DFT results

An O atom (bonded to 2 In and 1 Ga; 3.77 Å from the defect) at interstitial H (charge -1; as H on metal; nearest metals Zn at 1.6 Å, In at 1.8 Å, Ga at 2.5 Å, Zn at 3.0 Å and In at 3.2 Å) in a-InGaZnO<sub>4</sub> (cooling rate 270 K/ps) was studied in r2SCAN (remark: not checked against measurements; a learned potential made the glass; usually not the lowest form at this charge; without the cell's charged background, about 0.2 eV higher per unit of positive charge; with the core hole its sign may differ), where its initial-state O 1s binding-energy shift (relative to its element's mean in the defect-free film) equals 0.03 eV and its initial-state O 1s binding-energy shift (relative to the same atom without the defect) equals 0.06 eV.
A Ni interstitial defect in arsenic triselenide (As<sub>2</sub>Se<sub>3</sub>) (C2/m, #12) (under the most favourable growth conditions for the dopant, Δμ_Ni = -0.79 eV relative to the elemental phase) was studied in r2SCAN+rVV10 with HSE06 band edges (remark: a lower state may be missing; the defect may not keep this charge in a larger cell; not checked against measurements), where its formation energy with Fermi level at valence band top (charge +3) equals 0.57 eV.
An O atom (bonded to 3 Al at 1.74 to 1.99 Å; 2.5 Å from the defect's centre; 5.3 Å into the amorphous Al2O3 from the interface) at an O vacancy (charge +2; 5.2 Å into the amorphous Al2O3 from the interface) in a stack of a-Al<sub>2</sub>O<sub>3</sub>/a-InGa<sub>3</sub>Zn<sub>2</sub>O<sub>8</sub> stack was studied in r2SCAN ΔSCF on HSE06 geometries (remark: atoms' shifts narrowly missed their lab check; one small model of the interface), where its core-level O 1s binding-energy shift (relative to the same atom without the defect) equals 0.96 eV.
Within PBE0-D3(BJ), the gas-phase reaction VCl3(NHtBu) → VCl3 + NHtBu (remark: not checked against measurements) is found to have a bond dissociation enthalpy at 298 K of 275.7 kJ/mol and a reaction entropy at 298 K and 1 bar of 188 J/(mol K).
Within PBE0-D3(BJ), the gas-phase reaction SiH2(NHtBu)2 → Si(NHtBu)2 + H2 (remark: the same calculation in ωB97M-V missed its lab check) is found to have an activation enthalpy at 298 K (one step) of 279.0 kJ/mol and an activation entropy at 298 K and 1 bar (one step) of 0 J/(mol K).
The complex formed by a C interstitial defect and a C interstitial defect in diamond cubic silicon (charge -1, spin 1/2, about Cs symmetry, nucleus: Si with 4 Si at 2.32 to 2.36 Å, 5.12 Å from the atom with the most spin, mean of 2 alike) was studied in r2SCAN on HSE06 geometries (remark: the isotropic part lacks core polarization), where its isotropic ²⁹Si hyperfine coupling a equals -18.7 MHz and its axial ²⁹Si hyperfine coupling b (A∥ = a + 2b) equals -1.88 MHz.
6-atom Ta cluster on the Al(111) surface was studied in r2SCAN+rVV10 (remark: this method missed its lab check; reactions weren't searched for, so a lower one may exist), where its energy of a form that breaks surface bonds, relative to the lowest intact form equals -5.91 eV.
Within LDA, wurtzite AlN with Sc on 16.7% of the cation sites, with the dopants filling whole columns along c (stress-free, Al40Sc8N48 cell, uniform polarization reversal through the layered hexagonal structure) is found to have a spontaneous polarization (half the charge switched along c) of 123.0 μC/cm².